| compound | space group | theory | remark | total-energy difference E − E_Pna21 [meV atom⁻¹] |
|---|---|---|---|---|
| rhombohedral MgSb₂Si | No. 166 | revPBE | doubtful: it includes the strain energy of another functional's geometry | 139.3 |
| low quartz (O₂Si) | - | DFT (PBE) | doubtful: it includes the strain energy of another functional's geometry | 10.16 |